Simulation summary

formula, symmetry, system, method, mean outward relaxation of the nearest neighbours around the defect [Å], largest atomic shift in the host crystal [Å]
Al3PO7, "R3m, No. 160", "neutral missing aluminum atom (VAl), 33 atoms per supercell", hybrid DFT (HSE06), 0.162, 0.410